DFT results

* BaAg2SiSe4 (space group I222): SevenNet-0 (machine-learned potential) V/N 27.3 Å^3/atom